EtOH adsorbed on bare Si0.5Ge0.5(100), with buckled dimers (p(2×2)), molecularly adsorbed at 0.82 per nm² / r²SCAN+rVV10 (remark: this method missed its lab check; one random arrangement of the alloy) / adsorption energy (negative if bound): -1.29 eV
EtI adsorbed on Si(100)-(2×1), with one Cl on each dimer atom, coverage 0.85 per nm², intact / ωB97M-V//r²SCAN+rVV10 (remark: not checked against measurements) / adsorption energy (negative if bound): -0.32 eV
SiH2(NHtBu)2 adsorbed on bare α-quartz SiO2(0001), closed by siloxane bridges, coverage 0.70 per nm², intact / HSE06-D3//r²SCAN+rVV10 (remark: not checked against measurements) / adsorption energy (negative if bound): -0.71 eV
SiH₂Cl₂ on H-terminated diamond(100)-(2×1), one H per dimer atom, molecularly adsorbed at 0.99 per nm² / ωB97M-V//r²SCAN+rVV10 (remark: not checked against measurements) / adsorption energy (negative if bound): -0.37 eV
ZnEt2 adsorbed on amorphous Al2O3 with 7.2 OH per nm², coverage 0.45 per nm², intact / ωB97M-V//r²SCAN+rVV10 (remark: not checked against measurements; one small patch, and a learned potential made the glass; the surface is metastable, as it has a lower form; at best metastable, as a reacted form is lower in r2SCAN+rVV10) / adsorption energy (negative if bound): -1.12 eV
AlH2(CH3) adsorbed on Al-terminated γ-TiAl(110) / rev-vdW-DF2 (remark: this method missed its lab check) / adsorption energy (negative if bound): -2.03 eV / formation energy (against Al(s), CH4(g) and H2(g)): -0.45 eV
AlMe3 adsorbed on amorphous HfO2 with 6.7 F per nm², molecularly adsorbed at 0.84 per nm² / RPA@PBEsol//r²SCAN+rVV10 (remark: not checked against measurements; one small patch, and a learned potential made the glass; counts from the monomer, though the vapour can be largely dimers; the surface is metastable, as it has a lower form) / adsorption energy (negative if bound): -1.40 eV
CF4 adsorbed on bare GaN(10-10), coverage 1.01 per nm², intact / ωB97M-V//r²SCAN+rVV10 (remark: not checked against measurements) / adsorption energy (negative if bound): -0.32 eV
cyclo[C(CHCH3)CHCHCHCH] adsorbed on Ru(10-11) / r²SCAN+rVV10//rev-vdW-DF2 (remark: the same calculation in rev-vdW-DF2 missed its lab check) / adsorption energy (negative if bound): -4.48 eV / formation energy (against CH4(g) and H2(g)): 4.86 eV
HfCp(NMe2)3 adsorbed on a free monolayer of WSe2, coverage 0.66 per nm², intact / RPBE-D3//r²SCAN+rVV10 (remark: not checked against measurements) / adsorption energy (negative if bound): -0.89 eV
aniline adsorbed on bare monoclinic ZrO2(-111), molecularly adsorbed at 0.75 per nm² / HSE06-D3//r²SCAN+rVV10 / adsorption energy (negative if bound): -1.84 eV
NH₃ on fluorinated anatase-phase TiO₂(101) with terminal and bridging F densities of 5.2 and 5.2 nm⁻², molecularly adsorbed at 0.86 per nm² / HSE06-D3//r²SCAN+rVV10 (remark: not checked against measurements) / adsorption energy (negative if bound): -0.66 eV
NH₃ adsorbed on (111)-oriented rhodium after prior adsorption of 1.9 C₅H₅ groups per nm², slab area 1.57 × 10⁻¹⁴ cm² per cell / RPBE//rev-vdW-DF2 (remark: the same calculation in rev-vdW-DF2 missed its lab check on clean surfaces) / adsorption energy (negative if bound): -0.28 eV
NH₃ adsorbed on the β-Si₃N₄(0001) surface bearing 6.0 Cl and 6.0 NH groups per nm², molecularly adsorbed at 0.67 per nm² / RPA+rSE@PBEsol//r²SCAN+rVV10 (remark: not checked against measurements) / adsorption energy (negative if bound): -0.17 eV
Al(CH3CH(CH2)CH3)2(N(CH3)2) adsorbed on Al/Sc-terminated Al3Sc(111) / r²SCAN+rVV10//rev-vdW-DF2 (remark: the same calculation in rev-vdW-DF2 missed its lab check) / adsorption energy (negative if bound): -2.06 eV / formation energy (against Al(s), CH4(g), NH3(g) and H2(g)): 5.57 eV
HfCp(NMe2)3 adsorbed on bare Ir(111), coverage 0.98 per nm², intact / r²SCAN+rVV10 (remark: this method missed its lab check) / adsorption energy (negative if bound): -3.20 eV
SiH₃(NiPr₂) on a free-standing MoS₂ monolayer, molecularly adsorbed at 0.72 per nm² / RPBE-D3//r²SCAN+rVV10 (remark: not checked against measurements) / adsorption energy (negative if bound): -0.59 eV
adsorbed B₂H₆ on hydroxylated hexagonal-phase La₂O₃(0001) with a hydroxyl density of 10.0 OH nm⁻², molecularly adsorbed at 0.83 per nm² / HSE06-D3//r²SCAN+rVV10 (remark: not checked against measurements; one of several forms of this termination; the surface is metastable, as it has a lower form; at best metastable, as a reacted form is lower in r2SCAN+rVV10) / adsorption energy (negative if bound): -0.44 eV
Br-precovered Mo(110) (6.2 Br per nm²) with adsorbed BH₃, slab area 1.12 × 10⁻¹⁴ cm² per cell / r²SCAN+rVV10//rev-vdW-DF2 (remark: the same calculation in rev-vdW-DF2 missed its lab check on clean surfaces) / adsorption energy (negative if bound): -2.47 eV / change in adsorption energy from the clean surface (positive if weaker): 0.71 eV
Hf(OMe)4 adsorbed on TiN(111), with a full layer of O in the places of the next N, and H on one O in three, molecularly adsorbed at 1.08 per nm² / r²SCAN+rVV10 (remark: not checked against measurements; an idealized termination; counts from the monomer, though the vapour can be largely dimers) / adsorption energy (negative if bound): -2.30 eV
MgCp2 adsorbed on bare Ge(100), with buckled dimers (p(2×2)), molecularly adsorbed at 0.78 per nm² / r²SCAN+rVV10 (remark: this method missed its lab check; partly dissociated, with a bond stretched by over 18%) / adsorption energy (negative if bound): -1.37 eV
acetylacetone (enol) adsorbed on W(110), with half a layer of O in threefold hollows (2×1), molecularly adsorbed at 0.88 per nm² / rev-vdW-DF2 (remark: not checked against measurements) / adsorption energy (negative if bound): -0.86 eV
NiCp2 adsorbed on bare NiSi(010), in the setting Pnma, whose b is the shortest axis, molecularly adsorbed at 0.89 per nm² / r²SCAN+rVV10 (remark: not checked against measurements; partly dissociated, with a bond stretched by over 18%; the thin slab distorts; the surface is metastable, as it has a lower form) / adsorption energy (negative if bound): -2.11 eV